Q: What does PBEsol give for a neutral missing silicon atom ($\mathrm{Va_{Si}}$) in V$_2$CSi (No. 194) (supercell of 32 atoms)?
A: The density of states within about 0.4 eV of the Fermi energy is 0.595 states/eV per atom.

Task: estimate the HSE06 result for a (110)-oriented surface of AuLa$_3$S$_6$ (No. 2) (t$_{film}$ = 14.2 Å) (remark: doubtful: the cells may differ in a second way, such as a distortion that only some of them made, so their differences needn't come from the stated change).
Answer: ionization energy 6.1 eV

Task: estimate the HSE06+D3(BJ) result for a sheet of HfTe (P4/nmm) (2 layers).
Answer: vacuum work function 3.4 eV

Q: What does LDA give for RhZnCuO$_4$ (No. 74)?
A: The density of states within about 0.4 eV of the Fermi energy is 0.621 states/eV per atom.

Task: estimate the r2SCAN+SOC result for Al$_3$NiPtRu (No. 99).
Answer: density of states within about 0.4 eV of the Fermi energy 0.291 states/eV per atom

Task: estimate the r²SCAN result for a neutral missing silicon atom (VSi) in Ta$_2$HfSi$_2$ (No. 127) (supercell of 40 atoms).
Answer: mean radial displacement of the defect's first coordination shell (positive outward) -0.007 angstrom and greatest distance moved by any host atom 0.180 angstrom

Q: What does LDA give for a (100)-oriented surface of Ni$_3$Co (No. 44) (t$_{film}$ = 4.9 Å) (remark: doubtful: it includes the strain energy of another functional's geometry)?
A: The surface energy γ is 3.5 J/m^2.

Q: What does HSE06 give for a (001)-oriented surface of Cr$_3$V (No. 63) (t$_{film}$ = 8.1 Å) (remark: doubtful: it includes the strain energy of another functional's geometry)?
A: The surface energy γ is 3.6 J/m^2.

Q: What does MACE-MPA-0 (machine-learned potential) give for FeBaP (No. 129)?
A: The ΔH$_f$ is -0.8 eV/atom.

Task: estimate the LDA result for a (10$\bar{1}$0)-oriented surface of NaN$_3$ (No. 166) (t$_{film}$ = 10.5 Å).
Answer: EA 2.2 eV

Q: What does optB88-vdW give for a (110)-oriented surface of InCuAgHf (No. 216) (t$_{film}$ = 6.9 Å)?
A: The density of states within about 0.2 eV of the Fermi energy is 0.721 states/eV per atom.

Task: estimate the PBEsol+D3 result for the neutral fluorine interstitial ($\mathrm{F_{i}}$) in Si$_7$CGe$_6$ (No. 146) (vs. pure elements, 28 atoms/cell) (remark: doubtful: it includes the strain energy of another functional's geometry).
Answer: formation energy -1.8 eV